When La2InBi4 (space group P-4m2, no. 115) is calculated with r2SCAN+rVV10, the ρ_calc is 8.91 g/cc, the E_compound − E_competing phases is 14 meV per atom, the cohesive energy per atom is 3.79 eV per atom and the N(E_F) is 0.26 per eV per atom. When ordered Mg0.5Zn0.5S (space group I-42d, no. 122) is calculated with r2SCAN+rVV10, the bulk modulus is 70 GPa. When RbMg4As2P (space group P4/mmm) is calculated with full matrix elements in PBEsol, on HSE06's bands, the electron mobility calculated with full electron–phonon matrix elements is 87 cm² V⁻¹ s⁻¹ and the mobility of holes computed using the full matrix elements is 17 cm² V⁻¹ s⁻¹. We ran r²SCAN on ScSe2 (space group C2/m, no. 12) and found that its κ_L along a at 300 K (BTE, r2SCAN) is 2.80 W m⁻¹ K⁻¹, its b-axis lattice thermal conductivity at 300 K from the Boltzmann transport equation with r2SCAN is 7.65 W m⁻¹ K⁻¹, its lattice thermal conductivity along [001] at 300 K obtained by solving the BTE with r2SCAN force constants is 6.70 W m⁻¹ K⁻¹, its thermal-conductivity-weighted median phonon mean free path at 300 K from r2SCAN BTE calculations is 29.7 nm, its directionally averaged lattice thermal conductivity κ_l at 300 K for a monoisotopic composition (Peierls–Boltzmann equation, r2SCAN) is 5.86 W m⁻¹ K⁻¹ and its proportion of heat-carrying phonon scattering due to four-phonon interactions in an r2SCAN BTE calculation at 300 K is 8.2 %.